crystal  system  method  remark  enthalpy at 298 K relative to the separated reactants [kJ/mol]
intermediate of the gas-phase ligand exchange Ir(acac)(cod) + BH3 → IrH(cod) + BH2OC(CH3)(CHC(CH3)(O))  singlet, with both the old and the new bonds; acac: acetylacetonate, cod: 1,5-cyclooctadiene  PW6B95-D3(BJ)//ωB97X-D3(BJ)  not checked against measurements  -94.6